amorphous InGaZnO4, Zn atom (bonded to 4 O at 1.89 to 2.08 Å), defect-free, quenched sample 8; r2SCAN with semicore states (remark: such values missed their lab check; a learned potential made the glass); ⁶⁷Zn C_Q 21.7 MHz
amorphous SiO2 surface with an OH density of 4.1 nm⁻², reaction O-[C3H9Si]* + HfCl4 → O-HfCl3* + [C3H9Si]Cl at a full inhibitor layer of (dimethylamino)trimethylsilane (bound by SiMe3(NMe2) + H* → SiC3H9* + C2H7N; 2.8 per nm²), less one molecule per cell,, 1.45 nm² cell; r2SCAN+rVV10 (remark: not checked against measurements; one patch of a glass that a learned potential made; the slab has a lower form); ΔE‡ relative to the separated reactants 0.65 eV; reaction barrier from the adsorbed state 1.55 eV; reaction energy with the products still adsorbed, referenced to the separated reactants -0.78 eV; ΔE, separated reactants → separated products -0.27 eV